Calculated properties

Task: estimate the HSE06 at r2SCAN's lattice result for interstitial H next to interstitial O in α-quartz SiO2 [P3221] (charge +1, C1 symmetry, local vibrational mode: the 3rd highest of 3, mainly a stretch of O-O, in a phonon gap) (remark: its lab check passed, but had no case like this; may lie within the host's longitudinal optical band).
Answer: harmonic vibrational wavenumber 1016 cm^-1

Task: estimate the r2SCAN result for the B–N complex (B_Si–N_Si) in Si-I (charge -1, C3v symmetry, local vibrational mode: the 2nd highest of 2, 2-fold degenerate).
Answer: harmonic vibrational wavenumber 670 cm^-1, vibrational wavenumber in the harmonic approximation using a cell with 64 sites and a single k point 656 cm^-1 and harmonic wavenumber after ¹⁴N → ¹⁵N isotopic substitution at the defect N atom 653 cm^-1

Q: What does r2SCAN+rVV10 give for the band of the bend of NH bonded to two Si (the lower in wavenumber of 2 such; one mode per cell) at the reacting site before the step N-H* + SiMe2(NMe2)2 → N-SiMe2(NMe2)* + HNMe2 on β-Si₃N₄(0001) (NH₂: 6.0 nm⁻², NH: 6.0 nm⁻²) (cell covering 1.5 square nanometres) (remark: such values missed their lab check in r2SCAN+rVV10; less sure, as it couples to atoms that were held)?
A: The ω_harm is 772 cm^-1.